Simulation summary

* MgCoCuSn in F-43m, no. 216: r2SCAN meta-GGA bulk modulus 88 GPa
* NiCo<sub>2</sub>S<sub>6</sub> in Pbca, no. 61: r2SCAN meta-GGA bulk modulus 107 GPa
* orthorhombic Mn2B in Fddd: r2SCAN meta-GGA bulk modulus 221 GPa
* HgNb<sub>2</sub>O<sub>6</sub> in Pbcn, no. 60: r2SCAN meta-GGA bulk modulus 128 GPa
* TiCo2Be in Fm-3m: r2SCAN meta-GGA bulk modulus 209 GPa
* Mn3AgAsTe2 in P4/nmm: r2SCAN+rVV10 bulk modulus 27 GPa
* Mn3Al2C in P4132: GGA-PBEsol bulk modulus 206 GPa
* MgCrAs in P4/nmm, no. 129: r2SCAN meta-GGA bulk modulus 74 GPa
* Co4Rh5Pt in P-3m1: r2SCAN meta-GGA bulk modulus 252 GPa
* SrHI in P4/nmm, no. 129: r2SCAN meta-GGA bulk modulus 16 GPa
* CoNi<sub>8</sub>Si<sub>2</sub> in Immm, no. 71: r2SCAN meta-GGA bulk modulus 212 GPa
* K<sub>2</sub>LiCrH<sub>6</sub> in P-3m1, no. 164: r2SCAN meta-GGA bulk modulus 17 GPa
* Ti<sub>4</sub>MnInGa<sub>2</sub> in P4/mmm, no. 123: r2SCAN meta-GGA bulk modulus 102 GPa
* Fe<sub>8</sub>Rh<sub>3</sub>Pd in Immm, no. 71: r2SCAN meta-GGA bulk modulus 198 GPa
* ZrMo<sub>3</sub>N in P4/mmm, no. 123: r2SCAN meta-GGA bulk modulus 256 GPa
* Ni3Pt4 in I4/mmm: r2SCAN meta-GGA bulk modulus 243 GPa